Formula; Space group; System; Functional; Remark; Result
m-ZrO2; -; O-site Se, charge +1, spin 1/2, on the O site with 3 Zr at a mean 2.09 Å, about C1 symmetry, nucleus: O with 4 Zr at 2.18 to 2.28 Å, 2.85 Å from the atom with the most spin; PBEsol on HSE06 geometries; this charge is never the stable one; "isotropic hyperfine interaction with the oxygen-17 nucleus -20.1 MHz; uniaxial hyperfine constant b of the oxygen-17 nucleus (A∥ = a + 2b) -9.20 MHz; electric quadrupole interaction constant eQV_zz/h of O-17 -0.68 MHz; atomic spin population (Voronoi partitioning) 0.066 electrons"
alpha-quartz SiO2; -; complex of Si-site As and O-site S, charge 0, spin 1/2, about C1 symmetry, nucleus: O with 2 Si at 1.62 Å, 2.94 Å from the atom with the most spin; DD-PBE0 on HSE06 geometries; -; "isotropic hyperfine interaction with the oxygen-17 nucleus -6.06 MHz; uniaxial hyperfine constant b of the oxygen-17 nucleus (A∥ = a + 2b) -1.49 MHz; electric quadrupole interaction constant eQV_zz/h of O-17 -5.75 MHz; atomic spin population (Voronoi partitioning) 0.013 electrons"
θ-Al2O3; C2/m; F on O's site next to N on O's site, charge -1, spin 1/2, on the O site with 3 Al at a mean 1.83 Å and the O site with 4 Al at a mean 1.93 Å, about C1 symmetry, nucleus: O with 4 Al at 1.80 to 1.98 Å, 1.8 Å from the atom with the most spin; PBEsol on HSE06 geometries; this charge is never the stable one; "isotropic hyperfine interaction with the oxygen-17 nucleus -72.5 MHz; uniaxial hyperfine constant b of the oxygen-17 nucleus (A∥ = a + 2b) -3.77 MHz; electric quadrupole interaction constant eQV_zz/h of O-17 -0.56 MHz; atomic spin population (Voronoi partitioning) 0.038 electrons"
rock-salt MgO; -; complex of Mg-site Ga and Mg-site Li, charge -1, spin 1/2, about C2v symmetry, nucleus: O with 1 Ga at 2.03 Å, 4 Mg at 2.07 to 2.10 Å and 1 Li at 2.21 Å, 2.03 Å from the atom with the most spin, mean of 2 alike; r2SCAN on HSE06 geometries; "this charge is never the stable one; in a test radical the isotropic part was over 25% off the all-electron value"; "isotropic hyperfine interaction with the oxygen-17 nucleus -105 MHz; uniaxial hyperfine constant b of the oxygen-17 nucleus (A∥ = a + 2b) -9.72 MHz"
indium gallium zinc oxide (InGaZnO4); P2/m, No. 10; complex of Zn-site Li and Zn-site Mg, Ga and Zn ordered in rows, charge +1, spin 1, about Cs symmetry, nucleus: O with 1 Ga at 1.92 Å, 1 Li at 1.99 Å and 1 Zn at 2.04 Å, with the most spin, mean of 2 alike; PBEsol on HSE06 geometries; -; "isotropic hyperfine interaction with the oxygen-17 nucleus -11.2 MHz; uniaxial hyperfine constant b of the oxygen-17 nucleus (A∥ = a + 2b) -39.8 MHz; electric quadrupole interaction constant eQV_zz/h of O-17 -7.01 MHz; atomic spin population (Voronoi partitioning) 0.540 electrons"
β-Ga2O3; C2/m; In on Ga's site next to Mg on Ga's site, charge +1, spin 1, on the Ga site with 6 O at a mean 2.00 Å and the Ga site with 6 O at a mean 2.00 Å, about C1 symmetry, nucleus: O with 2 Ga at 1.91 to 2.10 Å and 1 Mg at 2.12 Å, 3.17 Å from the atom with the most spin; r2SCAN on HSE06 geometries; in a test radical the isotropic part was over 25% off the all-electron value; "isotropic hyperfine interaction with the oxygen-17 nucleus -46.7 MHz; uniaxial hyperfine constant b of the oxygen-17 nucleus (A∥ = a + 2b) -56.3 MHz"
B4 ZnO; -; complex of Zn-site Ag and Zn-site Sn, charge +2, spin 1/2, about C1 symmetry, nucleus: O with 3 Zn at 1.95 to 2.00 Å and 1 Ag at 2.03 Å, 2.03 Å from the atom with the most spin; DFT-HSE06; -; "isotropic hyperfine interaction with the oxygen-17 nucleus -26.8 MHz; uniaxial hyperfine constant b of the oxygen-17 nucleus (A∥ = a + 2b) -31.8 MHz; electric quadrupole interaction constant eQV_zz/h of O-17 -3.28 MHz; quadrupolar asymmetry parameter η_Q 0.20; atomic spin population (Voronoi partitioning) 0.190 electrons; s-projected spin magnetization within the atom's PAW sphere 0.005 electrons"
C-type Y2O3; -; complex of Y-site Ca and Y-site Zr, charge +1, spin 1/2, on the Y site with 6 O at a mean 2.28 Å and the Y site with 6 O at a mean 2.28 Å, about C1 symmetry, nucleus: O with 3 Y at 2.24 to 2.29 Å and 1 Ca at 2.35 Å, 2.95 Å from the atom with the most spin; r2SCAN on HSE06 geometries; in a test radical the isotropic part was over 25% off the all-electron value; "isotropic hyperfine interaction with the oxygen-17 nucleus -4.54 MHz; uniaxial hyperfine constant b of the oxygen-17 nucleus (A∥ = a + 2b) -6.45 MHz"
monoclinic HfO2; P21/c, No. 14; complex of O-site C and Hf-site Ca, charge -1, spin 1/2, on the O site with 3 Hf at a mean 2.08 Å, about C1 symmetry, nucleus: O with 3 Hf at 2.04 to 2.14 Å, 2.72 Å from the atom with the most spin; PBEsol on HSE06 geometries; -; "isotropic hyperfine interaction with the oxygen-17 nucleus -7.77 MHz; uniaxial hyperfine constant b of the oxygen-17 nucleus (A∥ = a + 2b) -4.51 MHz; atomic spin population (Voronoi partitioning) 0.037 electrons"
hexagonal La2O3; P-3m1, No. 164; La-site Zn, charge 0, spin 1/2, about Cs symmetry, nucleus: O with 4 La at 2.38 to 2.46 Å, 2.97 Å from the atom with the most spin, mean of 2 alike; PBEsol on HSE06 geometries; a lower, rearranged state exists; "isotropic hyperfine interaction with the oxygen-17 nucleus -1.90 MHz; uniaxial hyperfine constant b of the oxygen-17 nucleus (A∥ = a + 2b) -6.70 MHz; electric quadrupole interaction constant eQV_zz/h of O-17 -0.98 MHz; atomic spin population (Voronoi partitioning) 0.043 electrons"
hafnon (HfSiO4); -; complex of Hf-site Ti and H in an interstitial position, charge 0, spin 1/2, about C1 symmetry, nucleus: O with 1 Si at 1.61 Å, 1 Ti at 2.09 Å and 1 Hf at 2.21 Å, 2.09 Å from the atom with the most spin; DD-PBE0 on HSE06 geometries; -; "isotropic hyperfine interaction with the oxygen-17 nucleus 4.58 MHz; uniaxial hyperfine constant b of the oxygen-17 nucleus (A∥ = a + 2b) -2.26 MHz; electric quadrupole interaction constant eQV_zz/h of O-17 3.03 MHz; atomic spin population (Voronoi partitioning) 0.021 electrons"
zircon (ZrSiO4); -; complex of Zr-site Y and an O monovacancy, charge 0, spin 1/2, about Cs symmetry, nucleus: O with 1 Si at 1.61 Å and 2 Zr at 2.23 to 2.25 Å, 1.61 Å from the atom with the most spin; r2SCAN on HSE06 geometries; "this charge is never the stable one; in a test radical the isotropic part was over 25% off the all-electron value"; "isotropic hyperfine interaction with the oxygen-17 nucleus -57.3 MHz; uniaxial hyperfine constant b of the oxygen-17 nucleus (A∥ = a + 2b) -14.4 MHz"
hafnium zirconium oxide (HfZrO4); Pc, No. 7; complex of Hf-site Ta and an O monovacancy, polar orthorhombic phase, Hf and Zr in alternate (001) planes, charge 0, spin 1/2, on the O site with 2 Hf and 2 Zr at a mean 2.19 Å, about C1 symmetry, nucleus: O with 2 Zr at 2.02 to 2.18 Å and 1 Hf at 2.08 Å, 3.5 Å from the atom with the most spin; DFT-HSE06; -; "isotropic hyperfine interaction with the oxygen-17 nucleus -12.0 MHz; uniaxial hyperfine constant b of the oxygen-17 nucleus (A∥ = a + 2b) -2.56 MHz; electric quadrupole interaction constant eQV_zz/h of O-17 1.73 MHz; quadrupolar asymmetry parameter η_Q 0.60; atomic spin population (Voronoi partitioning) 0.033 electrons; s-projected spin magnetization within the atom's PAW sphere 0.001 electrons"
rutile GeO2; P42/mnm, No. 136; Ge-site Ga, charge 0, spin 1/2, about Cs symmetry, nucleus: O with 3 Ge at 1.87 to 1.93 Å, 2.6 Å from the atom with the most spin, mean of 2 alike; PBEsol on HSE06 geometries; -; "isotropic hyperfine interaction with the oxygen-17 nucleus -1.28 MHz; uniaxial hyperfine constant b of the oxygen-17 nucleus (A∥ = a + 2b) -5.51 MHz; electric quadrupole interaction constant eQV_zz/h of O-17 7.21 MHz; atomic spin population (Voronoi partitioning) 0.032 electrons"
rutile TiO2; P42/mnm, No. 136; complex of Ti-site Ga and an O monovacancy, charge +2, spin 1/2, about C1 symmetry, nucleus: O with 3 Ti at 1.90 to 2.01 Å, 2.77 Å from the atom with the most spin, mean of 2 alike; r2SCAN on HSE06 geometries; in a test radical the isotropic part was over 25% off the all-electron value; "isotropic hyperfine interaction with the oxygen-17 nucleus -6.50 MHz; uniaxial hyperfine constant b of the oxygen-17 nucleus (A∥ = a + 2b) -4.98 MHz"
4H-SiC; -; complex of Si-site Mg and O in an interstitial position, 4H polytype, charge -1, spin 1/2, on the quasi-cubic site of Si, about Cs symmetry, nucleus: O with 1 C at 1.35 Å, 1 Si at 1.63 Å and 1 Mg at 1.94 Å, part of the defect, 1.35 Å from the atom with the most spin; PBEsol on HSE06 geometries; -; "isotropic hyperfine interaction with the oxygen-17 nucleus -18.0 MHz; uniaxial hyperfine constant b of the oxygen-17 nucleus (A∥ = a + 2b) -16.0 MHz; electric quadrupole interaction constant eQV_zz/h of O-17 -7.30 MHz; atomic spin population (Voronoi partitioning) 0.093 electrons"
tetragonal SrTiO3; -; Ti-site Os, charge 0, spin 1, about C1 symmetry, nucleus: O with 1 Ti at 1.89 Å, 1 Os at 2.00 Å and 3 Sr at 2.74 to 2.80 Å, 2.0 Å from the atom with the most spin; DFT-HSE06; some of the distortion may be the host's own; "isotropic hyperfine interaction with the oxygen-17 nucleus 0.37 MHz; uniaxial hyperfine constant b of the oxygen-17 nucleus (A∥ = a + 2b) -2.55 MHz; electric quadrupole interaction constant eQV_zz/h of O-17 -3.61 MHz; quadrupolar asymmetry parameter η_Q 0.16; atomic spin population (Voronoi partitioning) 0.043 electrons; p-projected spin magnetization within the atom's PAW sphere 0.020 electrons"
c-In2O3; -; complex of O-site N and O-site N, charge +2, spin 1, about C2 symmetry, nucleus: O with 4 In at 2.16 to 2.23 Å, 2.83 Å from the atom with the most spin, mean of 2 alike; r2SCAN on HSE06 geometries; in a test radical the isotropic part was over 25% off the all-electron value; "isotropic hyperfine interaction with the oxygen-17 nucleus -7.34 MHz; uniaxial hyperfine constant b of the oxygen-17 nucleus (A∥ = a + 2b) -1.60 MHz"